DFT results

When monoclinic HfO$_{8}$Ti$_{2}$Zr (space group C2/m) is calculated with DFT (PBE), the reciprocal of the direction-averaged inverse hole effective mass is 1.915 m₀.

We ran LAK on orthorhombic Hf$_{2}$O$_{5}$Zn (space group Cmcm) (remark: doubtful) and found that its reciprocal of the direction-averaged inverse hole effective mass is 2.932 m₀.

We ran DFT (LDA) on rhombohedral AlInO$_{6}$Sn$_{2}$ (space group R3) ((0001) biaxial strain, ε = -1%) and found that its reciprocal of the direction-averaged inverse hole effective mass is 2.283 m₀.

We ran GFN1-xTB (tight binding) on orthorhombic GeSi$_{5}$ (space group Pmma) (P = 1.5 GPa) and found that its reciprocal of the direction-averaged inverse hole effective mass is 0.272 m₀.